Computed values

- Tl8S2TeSe (P-1, #2): HSE06 (remark: doubtful: it relaxed to a cell whose proportions differ from the given one's by over 8%) arithmetic mean of the Voigt and Reuss shear moduli 5.66 GPa, polycrystalline Young's modulus (Hill) 14.40 GPa, highest Γ-point phonon frequency of the simulation cell 175.7 cm⁻¹, excess enthalpy over a mechanical mixture of C2/m Tl4SSe and C2/m Tl4STe 1.982 meV per atom, Poisson's ratio from the Hill-averaged bulk and shear moduli 0.272, longitudinal wave velocity of the polycrystalline aggregate 1.552 km s⁻¹
- CdMn7O12 (Im-3, #204), neutral vacancy on the Mn sublattice (4-fold site), supercell of 40 atoms: r²SCAN+rVV10 density of states N(E) averaged over approximately E_F ± 0.4 eV 0.172 states/eV per atom, degree of spin polarisation around E_F 99.94 %, net spin magnetization integrated over the cell 47 Bohr magnetons, maximum spin magnetic moment on a single atom 3.574 Bohr magnetons